Calculated properties

* HfZrMoZn (F-43m): optB88-vdW (remark: doubtful: it includes the strain energy of another functional's geometry) formation energy -0.15 eV/atom
* ScUCu4Si4 (Imma): PET-OMat-S (machine-learned potential) formation energy -0.33 eV/atom
* Li2Mn2TiSe6 (P-31m): WC (remark: doubtful: it includes the strain energy of another functional's geometry) formation energy -0.81 eV/atom
* ScIBr (P21/m), two-dimensional (2D) nanosheet, 1 layer: HSE06+D3(BJ) (remark: doubtful: it includes the strain energy of another functional's geometry) formation energy -1.61 eV/atom
* Pd4Bi4TeSe3 (R3): SCAN (remark: doubtful: it includes the strain energy of another functional's geometry) formation energy -0.36 eV/atom
* Ba5Ga2Bi5 (C2/m): HSE06 (remark: doubtful: it includes the strain energy of another functional's geometry) formation energy -0.83 eV/atom
* Mg2Ir2Si (P4/mbm): MACE-MPA-0 (machine-learned potential) formation energy -0.52 eV/atom
* BaSrCdPBi (Cmc21): rMS-RPBEl (remark: doubtful: it includes the strain energy of another functional's geometry) formation energy -0.86 eV/atom
* La2AgSn2 (P4/mbm): rMS-RPBEl (remark: doubtful: it includes the strain energy of another functional's geometry) formation energy -0.69 eV/atom
* Ca2MgTe3 (Immm): SevenNet-0 (machine-learned potential) formation energy -1.37 eV/atom
* Na2PtC6N6 (P-31m): LDA (remark: doubtful: it includes the strain energy of another functional's geometry) formation energy 0.09 eV/atom
* La3YBi2Sb2 (Cmmm): PET-OMat-S (machine-learned potential) formation energy -1.11 eV/atom
* SrCuInS3 (Cmcm): r2SCAN formation energy -1.18 eV/atom
* MoNi2 (I4/mmm): PBEsol formation energy -0.03 eV/atom
* ZrTiFe4Zn40 (F-43m): SevenNet-0 (machine-learned potential) formation energy -0.11 eV/atom
* In4S2Se3Te (Pm): r2SCAN+D4 formation energy -0.64 eV/atom
* Rb5CuBiSb (R3m): HSE06 formation energy -0.37 eV/atom
* Sc3Zn4Al2 (C2/m): HSE06 (remark: doubtful: it includes the strain energy of another functional's geometry) formation energy -0.44 eV/atom
* Ti6CBi2 (I4/mmm): MACE-MPA-0 (machine-learned potential) (remark: doubtful: it relaxed to a cell whose proportions differ from the given one's by over 8%) formation energy -0.32 eV/atom
* Sn2PtSe6 (C2/m), two-dimensional (2D) nanosheet, 1 layer: rVV10 formation energy -0.23 eV/atom
* In2GaAl3N6 (Pm): WC (remark: doubtful: it includes the strain energy of another functional's geometry) formation energy -0.76 eV/atom
* Zr5GaIn2 (I4/mcm): PET-OMat-S (machine-learned potential) formation energy -0.36 eV/atom
* Mo5Ir4Rh (P4/mmm): BEEF-vdW (remark: doubtful: it includes the strain energy of another functional's geometry) formation energy -0.26 eV/atom
* Mg3Ru2PtSn3 (P-62m): BEEF-vdW (remark: doubtful: it includes the strain energy of another functional's geometry) formation energy -0.27 eV/atom
* VRh5 (Cmmm): rev-vdW-DF2 (remark: doubtful: it includes the strain energy of another functional's geometry) formation energy -0.27 eV/atom
* AgCdGaTe3 (Cc): r2SCAN formation energy -0.40 eV/atom
* CaRh2Ge2 (I4/mmm): r2SCAN formation energy -0.87 eV/atom
* La2Cu6P3 (P-62m): r2SCAN formation energy -0.66 eV/atom
* Ni2AuSn (I4/mmm): PET-OMat-S (machine-learned potential) formation energy -0.11 eV/atom
* AgAuSn2Sb2 (Pca21): optPBE-vdW (remark: doubtful: it includes the strain energy of another functional's geometry) formation energy 0.04 eV/atom
* BaSr2Nb2O8 (R3m): LDA (remark: doubtful: it includes the strain energy of another functional's geometry) formation energy -3.28 eV/atom
* TiAu3Zn2 (P4/mmm): LDA (remark: doubtful: it includes the strain energy of another functional's geometry) formation energy -0.30 eV/atom